* amorphous In-Ga-Zn oxide (In:Ga:Zn = 3:1:1), O atom (bonded to 2 In, 1 Ga and 1 Zn; 3.59 Å from the defect) at interstitial H (charge +1; as a hydroxyl; nearest metals In at 2.6 Å, In at 2.7 Å, In at 2.8 Å, Ga at 2.8 Å and In at 3.0 Å): DFT-r2SCAN (remark: not checked against measurements; a learned potential made the glass; without the cell's charged background, about 0.2 eV higher per unit of positive charge; with the core hole its sign may differ) ΔEB(O 1s, initial state) with respect to the pristine-film O average 0.71 eV, defect-induced initial-state shift in the O 1s binding energy of the same atom 0.07 eV
* Na substitutional at the W site of freestanding single-layer 2H-WS2: dielectric-dependent range-separated hybrid r2SCAN (remark: such values missed their lab check) transition level ε(0/+) measured from the VBM 0.53 eV, transition level ε(0/+) measured down from the CBM 2.40 eV, ε(+1/0) − E_vac -5.90 eV, transition level ε(−/0) measured from the VBM 1.47 eV, transition level ε(−/0) measured down from the CBM 1.46 eV, ε(0/-1) − E_vac -4.96 eV
* Nb-doped 2H-WS2 (P63/mmc) with 4.17% of W sites substituted (7.7×10²⁰ cm⁻³), layered bulk crystal, periodic neutral dopants, pristine r2SCAN+rVV10 cell, no SOC: r2SCAN on r2SCAN+rVV10 geometries (remark: the same calculation in HSE06 missed its lab check) hole optical effective mass 0.806 m_0, bare plasma energy 1.14 eV
* interstitial F in amorphous In-Ga-Zn-O with an In:Ga:Zn atomic ratio of 1:1:4, site occupied as fluoride at defect charge -1, F sitting 2.05 and 2.18 Å from two Zn cations and 2.14 Å from one In, electron chemical potential at the CBM, ½F2 reference state: DD-PBE0 (remark: a learned potential made the glass; not checked against measurements; one site in one model; includes a lasting rearrangement of the glass) E^f (q = -1) -3.58 eV
* stack of MoS2, WS2 and WS2 (bottom to top) in AbA BcB CaC stacking, sites labeled bottom to top, uppercase for anions and lowercase for cations, strained to the same lattice parameter: HSE06 on r2SCAN+rVV10 geometries (remark: not checked against measurements) computed bandgap energy 1.38 eV
* gaseous Ge(SH)2, name: bis(sulfanyl)germanium: ωB97M-V without VV10//ωB97X-D3(BJ) net dipole moment 2.04 D
* wurtzite gallium nitride (P63mc), Na-on-Ga substitution, growth conditions chosen to minimise the dopant's formation energy, chemical potentials of -0.15 eV (Na) and -0.27 eV (Ga) referenced to the elements: r2SCAN with HSE06 band edges (remark: not checked against measurements) defect formation energy of the -2 charge state for EF at the valence band edge 7.49 eV, formation energy for EF in the middle of the band gap 4.28 eV
* amorphous Ga-Zn oxide (Ga:Zn = 5:1), Ga atom (bonded to 4 O at 1.82 to 1.93 Å), defect-free, quenched sample 1: r2SCAN with semicore states (remark: such values missed their lab check; a learned potential made the glass) ⁷¹Ga NMR quadrupolar coupling parameter C_Q 28.7 MHz
* layer of N,N'-dimethylacetamidinate adsorbed on Rh(111), 1.57 nm² cell, Me-amd: N,N'-dimethylacetamidinate: rev-vdW-DF2 (remark: not checked against measurements; a forced packing, past saturation) integral formation energy per adsorbate at 4.5 nm⁻² coverage, vs. CH4(g), NH3(g) and H2(g) 4.11 eV
* amorphous Ga-Zn oxide (Ga:Zn = 1:1), Ga atom (neighbours O at 1.83, 1.85, 1.86 and 1.92 Å; nearest metal Zn at 2.93 Å; 6.03 Å from the defect) at an O vacancy holding one H (charge 0; as H on metal; the missing O was bonded to 3 Ga; nearest metals Ga at 1.8 Å, Ga at 1.9 Å, Ga at 2.3 Å, Zn at 3.1 Å and Zn at 3.2 Å): LAK on r2SCAN geometries (remark: not checked against measurements; a learned potential made the glass; the isotropic part lacks core polarization; this form is never the stable one in HSE06) isotropic component of the ⁶⁹Ga hyperfine coupling tensor -20.2 MHz, principal value of A(⁶⁹Ga) with the smallest magnitude -19.5 MHz, intermediate-magnitude principal component of the gallium-69 hyperfine interaction -20.2 MHz, principal ⁶⁹Ga HFCC (largest in magnitude) -20.9 MHz
* a-InGaZnO4 at a low density of 4.75 g/cm³, Zn atom (bonded to 4 O; 3.48 Å from the defect) at an O vacancy holding one H (charge -1; as H on metal; the missing O was bonded to 1 In, 1 Ga and 1 Zn; nearest metals Zn at 1.6 Å, Ga at 2.0 Å, In at 2.5 Å, Ga at 3.2 Å and Zn at 3.7 Å): HSE06 on r2SCAN geometries (remark: such values missed their lab check; a learned potential made the glass; metals trap two of the electrons, and in HSE06 such forms are almost never as stable as charge +1) C_Q (e²qQ/h) of ⁶⁷Zn 33.3 MHz
* amorphous InGaO_x (In/Ga = 1/2), Ga atom (bonded to 4 O; 3.28 Å from the defect) at an O vacancy holding one H (charge +1; as H on metal; the missing O was bonded to 4 In; nearest metals In at 2.1 Å, In at 2.2 Å, In at 2.3 Å, Ga at 3.3 Å and In at 3.6 Å): DFT-r2SCAN (remark: such values missed their lab check; a learned potential made the glass) ⁷¹Ga NMR quadrupolar coupling parameter C_Q 4.5 MHz, quadrupole asymmetry parameter η 0.44